{"compound": "LaInS2", "space_group": "P63/mmc", "method": "hybrid DFT (HSE06)", "computed smallest direct gap [eV]": 2.579, "hole mass (harmonic mean over directions) [m_e]": 0.359}
{"compound": "Mo2HfSe5Te", "space_group": "Cm", "method": "r2SCAN+SOC", "remark": "doubtful: it includes the strain energy of another functional's geometry", "formation energy [eV/atom]": -0.81}
{"compound": "Cd2Mg4TeSe5", "space_group": "P1", "method": "DFT (LDA)", "formation energy [eV/atom]": -0.93}
{"compound": "Ti2La2O7", "space_group": "C2/m", "method": "DFT (PBEsol)", "static dielectric constant": 12.8, "observed": "Ti2La2O7 (P21): static permittivity 50 (ceramic)"}
{"compound": "SiGe5O12", "space_group": "P1", "method": "MACE-MPA-0 (machine-learned potential)", "volume [Å³/atom]": 14.3}
{"compound": "ThAg2K2S4", "space_group": "C2/m", "method": "DFT (r2SCAN)", "lowest optical phonon at the zone centre (negative if imaginary) [cm⁻¹]": 56.99, "mean electronic relative permittivity": 4.957, "long-wavelength refractive index (mean over directions)": 2.226}
{"compound": "In2AgLiSe3Te", "space_group": "P1", "method": "PBE0", "computed smallest direct gap [eV]": 2.295}
{"compound": "γ-PbCsI3", "space_group": "Pnma", "system": "(001) in-plane biaxial strain of +1%", "method": "DFT (r2SCAN)", "computed smallest direct gap [eV]": 2.898}